Simulation summary

r2SCAN+rVV10 gives rhombohedral CsPaN2 in R-3m a formation energy of -1.38 eV per atom.
r2SCAN+rVV10 predicts that trigonal Mg5Sc10Zr2Te21Se3 in P3m1 (treated as non-magnetic) has a formation energy of -1.32 eV per atom.
r2SCAN predicts that orthorhombic BaNi5Ga3 in Cmme has a formation energy of -0.31 eV per atom.
r2SCAN gives ZrTa2O7 in Cm a formation energy of -3.25 eV per atom.